DFT results

Calculations on a neutral Si atom on In's site in clean InN(0001)-(2×2) surface with In adatoms (1.30 nm² simulation cell) with r2SCAN+rVV10 (remark: this method missed its lab check; the polar slab has an unscreened field) yield a segregation energy from layer 5 to the adatom position, negative if favorable of 2.60 eV, a segregation energy from the fifth atomic layer to a top-layer site that bears an adatom (negative if favourable) of 0.39 eV, a segregation energy from the fifth atomic layer to a threefold site in the top atomic layer (negative if favorable) of 0.55 eV and a third-atomic-layer segregation energy referenced to the fifth atomic layer (negative if exothermic) of -0.37 eV.